Computed values

With revTPSS, we obtain for NbGe7C8 (P3m1) a reflectance at 589 nm of 30.92 %, a refractive index at 589 nm of 3.475, an extinction coefficient at 589 nm of 0.311, a refractive index at 193 nm of 2.846 and an extinction coefficient at 193 nm of 2.816.
Calculations on Sc2TiN3 (P-3m1) with WC yield a density of states within about 0.2 eV of the Fermi level of 0.232 states/eV per atom.
Calculations on In2Se (Fmm2) (at 1.5 GPa) with PET-OMat-S (machine-learned potential) yield a volume of 27.7 Å³/atom.
With r2SCAN, we obtain for Cu4P6N12O (I-43m) a net moment of 0.17 μB/atom.
With LDA, we obtain for MgZnSiAl2 (I4mm) a reflectance at 589 nm of 66.37 %, a refractive index at 589 nm of 5.464, an extinction coefficient at 589 nm of 4.817 and an extinction coefficient at 193 nm of 2.157.
Calculations on WGeO4 (P4/mmm) with PBEsol yield an energy of formation of -1.57 eV/atom.
With PBEsol, we obtain for Ga3AlN2As2 (P3m1) an energy of formation of -0.25 eV/atom.
Calculations on C2H6Cl5SeTa (Cmc2_1) (at 0.5 GPa) with GLLB-SC yield a calculated band gap of 3.64 eV.
Calculations on BaNa2GeSSe3 (P1) with LDA yield a mean electron mass of 0.46 m_e.
With HSE06, we obtain for In2SnGeO7 (Cm) a lattice constant a of 6.629 Å, a lattice constant b of 8.998 Å, a lattice constant c of 5.211 Å, a density of 5.810 g/cm³, a mean distance to the nearest neighbour of 1.879 Å and a β of the conventional cell of 101.4 °.
With BEEF-vdW, we obtain for La3Y2AlO9 (P3m1) a mean electron mass of 0.92 m_e.
Calculations on Hf5WZn2 (I4/mmm) with LDA (remark: doubtful: it relaxed to a cell whose proportions differ from the given one's by over 8%) yield an energy of formation of -0.06 eV/atom.
With HSE06, we obtain for LaScAg2Cd2As4 (P3m1) (constrained to the LaScAg2Cd2P4 lattice) a calculated smallest direct gap of 1.080 eV.
With GAM, we obtain for CuCd2AlTe4 (I-42m) a hole mass (harmonic mean over directions) of 0.207 m_e, a shear modulus (Hill average) of 15.99 GPa, a Young's modulus (Hill average) of 41.23 GPa, an elastic constant C11 of 46.38 GPa and an elastic constant C12 of 24.42 GPa.
Calculations on Sn5S2SeTe2 (I4mm) (at 2 GPa) with vdW-DF-cx yield a volume of 27.6 Å³/atom.
With PET-OMat-S+D3(BJ) (machine-learned potential), we obtain for CdGa2SiAs4 (I-42m) a shear modulus (Hill average) of 33.71 GPa, a Young's modulus (Hill average) of 86.21 GPa, an elastic constant C11 of 97.42 GPa, an elastic constant C12 of 50.03 GPa, an elastic constant C13 of 50.10 GPa and an elastic constant C33 of 89.61 GPa.
Calculations on Pb2Ti3O8 (C2/m) with HLE16 yield a hole mass (harmonic mean over directions) of 0.781 m_e.
With r2SCAN, we obtain for Mg4Sn3S7 (Imm2) a volume of 21.0 Å³/atom.
Calculations on zinc metasilicate (Amm2) with SOGGA yield a lowest optical phonon at the zone centre (negative if imaginary) of 71.57 cm⁻¹, a mean electronic relative permittivity of 2.917 and a long-wavelength refractive index (mean over directions) of 1.708. Measurements on ZnSiO3 (amorphous) find a refractive index of 1.65 (at 589 nm).
Calculations on Zn2HfSe4 (I-42m) with SevenNet-0 (machine-learned potential) yield a lowest optical phonon at the zone centre (negative if imaginary) of 55.66 cm⁻¹.
Calculations on V2Ta5 (I4/mmm) with r2SCAN yield a volume of 16.8 Å³/atom.
Calculations on H4NiO2I2 (Pmna) (at 2.5 GPa) with rev-vdW-DF2 yield a largest spin moment on one atom of 1.352 μB.
With LDA, we obtain for BaCrF6 (R-3m) (ISPIN = 1) a density of states within about 0.4 eV of the Fermi level of 1.033 states/eV per atom.
With r2SCAN+SOC, we obtain for IrCuAl2 (Cmme) (at 3 GPa) a volume of 13.1 Å³/atom.